Simulation summary

Formula, Symmetry, Method, net magnetic moment μ [μ_B/atom]
TlI-type tin(II) sulfide, -, r2SCAN+rVV10, 0.00
GaAlSb2, P-4m2, r2SCAN, 0.00
monoclinic H₅IO₆, P2₁/c, r2SCAN+rVV10, 0.00
tetragonal Mg₂RuO₄, P4₁22, HSE06, 0.00